Formula & Space group & Case & Method & Result & measured \\
\hline
Cs$_{2}$S$_{8}$Zn$_{3}$Zr$_{2}$ & P-1 & - & r2SCAN & calculated minimum direct energy gap 2.324 eV & - \\
wurtzite CdSe & - & biaxially strained by -0.5% in the (10-10) plane & r2SCAN0 & calculated minimum direct energy gap 2.491 eV & unstrained CdSe (P63mc): band gap 1.8 eV (295 K) \\
HgZn5S3Se3 & P3m1 & - & GW (G0W0 from r2SCAN) & calculated minimum direct energy gap 1.888 eV & - \\
Al$_{2}$B$_{2}$GaP$_{5}$ & R3m & - & LDA & calculated minimum direct energy gap 0.898 eV & - \\
Hf$_{2}$O$_{8}$SiSn & Cmm2 & same cell size and shape as Hf$_{2}$SnTiO$_{8}$ & PBEsol & calculated minimum direct energy gap 2.355 eV & - \\
Mg$_{3}$Te$_{5}$Zn$_{2}$ & I-4m2 & [001] axis strained uniaxially by +0.75% & mBEEF & calculated minimum direct energy gap 2.314 eV & - \\
CaSnSe2 & R-3m & on the lattice of SrSnSe2 & r2SCAN0 & calculated minimum direct energy gap 2.329 eV & - \\
O$_{11}$Sc$_{2}$Si$_{3}$Sn & P1 & same cell size and shape as Al$_{2}$SnSi$_{3}$O$_{11}$ & PBEsol & calculated minimum direct energy gap 3.725 eV & - \\
Ba4PBiO & I4mm & +1.5% shear strain between [100] and [001] & PBEsol+D3(BJ) & calculated minimum direct energy gap 0.504 eV & - \\
CdHg$_{3}$STe$_{3}$ & Amm2 & - & HISS & calculated minimum direct energy gap 0.490 eV; harmonic average of the effective mass of holes over crystal directions 0.116 m_e & - \\
Li$_{2}$Pb$_{2}$S$_{3}$ & C2/m & - & GW (G0W0 from r2SCAN) & calculated minimum direct energy gap 2.006 eV & - \\
RhPSe & P213 & - & DSH & calculated minimum direct energy gap 1.998 eV & - \\